Simulation summary

OFR2 predicts that SnMg3STeSe2 (Cm, no. 8) (remark: doubtful: it includes the strain energy of another functional's geometry) has an excess enthalpy over a mechanical mixture of Cm Mg$_{3}$SnSSe$_{3}$ and Cm Mg$_{3}$SnSTe$_{3}$ of 13.19 meV/atom.